Task: estimate the harmonic transition-state theory on RPBE//rev-vdW-DF2 result for the reaction Al(N(CH3)2)2Cl* → Al(N(CH3)2)2* + Cl* on Al/Cu-terminated θ-CuAl2(101).
Answer: log10 of the forward rate constant in s⁻¹ at 200 °C 9.4, log10 of the forward rate constant in s⁻¹ at 300 °C 10.2, log10 of the forward rate constant in s⁻¹ at 400 °C 10.8, 300 °C reverse rate constant per site at unit coverages, log10(k/s⁻¹) 13.1 and log10 of the reaction probability per gas-surface collision at 300 °C -2.1

Q: What does LAK on r2SCAN geometries give for an In atom (neighbours O at 2.08, 2.08, 2.16 and 2.29 Å; H at 1.81 Å; nearest metal In at 2.99 Å; 1.81 Å from the defect) at an O vacancy with one H 2.7 Å away (charge 0; as H on metal; the missing O was bonded to 3 In; the metals nearest to the vacant site are In at 1.7 Å, Zn at 2.4 Å, In at 2.5 Å, Zn at 2.5 Å and Zn at 3.2 Å) in a-In-Zn-O (cation ratio In:Zn = 2:1) (remark: a learned potential made the glass; the structure isn't a minimum in HSE06; it may ionize in a larger cell; this form is never the stable one in HSE06)?
A: The integrated s spin density within the atom's PAW sphere is -0.006 electrons, the n<sub>p</sub>↑ − n<sub>p</sub>↓ within the atomic PAW sphere is 0.000 electrons and the n<sub>d</sub>↑ − n<sub>d</sub>↓ in the atom's PAW sphere is 0.011 electrons.

Task: estimate the DFT-r2SCAN result for MgZnO2 (Pmc21) with Mo on 3.12% of the Mg sites (6.6×10²⁰ cm⁻³) (ordered alloy, periodic array of neutral dopants, at the undoped r2SCAN lattice, site symmetry 1, no spin-orbit coupling) (remark: the same calculation in HSE06 missed its lab check; another form is close in energy, and other methods may prefer it).
Answer: calculated ΔE<sub>g</sub> (undoped host, same electron density, jellium background) -0.014 eV, absorption-edge upshift ΔE (undoped host + jellium, same electron concentration n) 0.747 eV, optical effective mass for the same electron doping modelled by a uniform neutralising background instead of dopants 0.438 m_0 and unscreened plasma energy E<sub>p</sub> of the undoped host with an equal conduction-electron density on a uniform positive background 1.44 eV

Q: What does r2SCAN+rVV10 on rev-vdW-DF2 geometries give for an ordered monolayer of the amine C8H19N (R-NH2 → RNH2*, R = octyl) on pristine MgO(100) (packing density 3.79 molecules/nm², 1 per supercell) (remark: not checked against measurements)?
A: The per-molecule reaction energy ΔE<sub>r</sub> (from the uncoated surface and gaseous reactant, ΔE<sub>r</sub> < 0 favorable) is -1.28 eV.

Task: estimate the BEEF-vdW on rev-vdW-DF2 geometries result for an ordered monolayer of the thiol C10H5F17S (R-SH → RS* + ½ H2, R = 1H,1H,2H,2H-perfluorodecyl) on clean Al(111) (remark: this kind of calculation missed its lab check).
Answer: surface density that minimises the energy per adsorbed molecule (2.42, 2.9 and 3.63 compared) 3.63 molecules/nm²

Task: estimate the ωB97M-V//r2SCAN+rVV10 result for the reaction O-VO(OiPr)2* + H → O-VO(OiPr)* + iPrOH (ligand's removal by a hydrogen atom; following O-H* + VO(OiPr)3 → O-VO(OiPr)2* + iPrOH; the grafted V is bonded to one O of the surface) on α-cristobalite SiO2(101) with 4.9 single silanols per nm² (1.63 nm² cell) (remark: not checked against measurements).
Answer: activation energy from the adsorbed state 0.35 eV, saddle-point energy relative to the separated reactants 0.39 eV, E<sub>b</sub>,rev referenced to the adsorbed products 3.27 eV and energetic span δE, max(E<sub>j</sub> − E<sub>i</sub>) with state j after state i, desorption included 1.19 eV

Q: What does DFT-HSE06 give for Ga-site W in hexagonal gallium nitride (charge +1, spin 1, about C3v symmetry, nucleus: N with 1 W at 1.98 Å and 3 Ga at 1.98 to 1.99 Å, 1.98 Å from the atom with the most spin, mean of 3 alike)?
A: The ¹⁴N HFC principal value A<sub>ii</sub> (lowest in magnitude) is -1.27 MHz, the intermediate-magnitude principal value of the ¹⁴N hyperfine tensor is -2.75 MHz, the ¹⁴N HFC tensor principal value of greatest magnitude is -4.24 MHz and the core-polarization correction to the ¹⁴N Fermi-contact hyperfine coupling is -0.32 MHz.

Q: What does r2SCAN+rVV10 give for a Ga atom (in Cl5Ga2; bonded to 3 Cl, and to 3 O of the surface) of the adsorbed product of the step O-H* + Ga2Cl6 → O-Ga2Cl5* + HCl on hydroxylated α-Al<sub>2</sub>O<sub>3</sub>(0001) (15.3 bridging OH/nm²) (adsorbate coverage of 0.73 per nm²) (remark: the product may have lower forms)?
A: The shortest Ga–Cl bond length is 2.20 Å, the longest Ga–Cl bond length is 2.46 Å, the shortest Ga–O bond length to the surface is 2.02 Å, the maximum Ga–O bond distance to the substrate is 2.23 Å and the vertical distance above the highest heavy atom of the adsorbate-free surface is 1.5 Å.

Task: estimate the HSE06 ΔSCF on r2SCAN geometries result for the complex formed by Hf-site Zr and Hf-site Ti in baddeleyite-type hafnium oxide (charge 0, atom: Ti with 7 O at 1.89 to 2.31 Å, part of the defect) (remark: such values missed their lab check, which had only other elements).
Answer: Ti 2p core-level shift with respect to Ti_Hf in the 0 charge state 0.00 eV

Task: estimate the RPBE//rev-vdW-DF2 result for the reaction Al(hfac)I* → Al(hfac)* + I* on Al/Cu-terminated η2-CuAl(001) (axes b < c < a) (hfac: hexafluoroacetylacetonate).
Answer: barrier height from the adsorbed reactant to the transition state 0.61 eV

Task: estimate the r2SCAN+rVV10 result for Ge-Ti co-doped m-ZrO<sub>2</sub> (P21/c), 6.25 cat% Ge and 6.25 cat% Ti (fully relaxed, single Zr<sub>28</sub>Ge<sub>2</sub>Ti<sub>2</sub>O<sub>64</sub> SQS).
Answer: mean Born dynamical charge of Ge 4.42 e, mean Born dynamical charge of Zr 5.31 e, mean Born dynamical charge of Ti 5.35 e and mean Born dynamical charge of O -2.63 e

Task: estimate the HSE06-D3(BJ)//r2SCAN+rVV10 result for the reaction GaCl3(N2H4)2* + 3 H* (on O) → Ga vacancy holding 3 H + GaCl3(N2H4)2(g) at a top Ga atom (originally bonded to 3 O) on adsorbate-free β-Ga<sub>2</sub>O<sub>3</sub>(010) (1.37 nm² surface cell) (remark: not checked against measurements; a state may be metastable; the surface is metastable, as it has a lower form).
Answer: desorption energy of the etching product 4.20 eV